Calculated properties

r2SCAN+U run on Ni₃MoO₆ [C2/m] finished: heat of formation = -1.46 eV per atom
r2SCAN meta-GGA run on Zn₃Be₂O₅ [Pna2₁] finished: heat of formation = -2.13 eV per atom
r2SCAN meta-GGA run on ZnAuF3 [Pca21] finished: volume per atom = 13.4 A^3/atom
r2SCAN+rVV10 run on CaYTe₂ [P6₃/mmc] finished: B0 = 52 GPa
r2SCAN meta-GGA run on MnAs [P6₃/mmc] finished: B0 = 78 GPa
r2SCAN+rVV10 run on GeSi2N4 [R-3] finished: calculated energy gap = 4.31 eV
r2SCAN meta-GGA run on NiAl₂GeO₆ [R3] finished: D_calc = 5.21 g/cm3, ΔE vs. competing phases = 52 meV per atom, cohesive energy Ec = 5.68 eV per atom
r2SCAN meta-GGA run on Y₈Si [Cmcm] finished: maximum local magnetic moment = 0.57 μ_B, saturation magnetisation μ_0M_s = 0.00 T, modulus of the electron spin polarization P(EF) = 0.00 %
r2SCAN+rVV10 run on LaAsS [Pnma] finished: D_calc = 5.74 g/cm3, ΔE vs. competing phases = -101 meV per atom, cohesive energy Ec = 5.38 eV per atom, electronic density of states at the Fermi level N(EF) = 0.00 per eV per atom
r2SCAN meta-GGA run on Ti₂Po [P4/nmm] finished: maximum local magnetic moment = 1.53 μ_B, saturation magnetisation μ_0M_s = 0.00 T, modulus of the electron spin polarization P(EF) = 0.00 %, E(lowest non-FM order) − E(FM) = -80 meV per magnetic atom
r2SCAN meta-GGA run on Al₃B₂ [R-3m] finished: volume per atom = 11.8 A^3/atom
r2SCAN meta-GGA run on Co₃Ru [P6₃/mmc] finished: volume per atom = 11.6 A^3/atom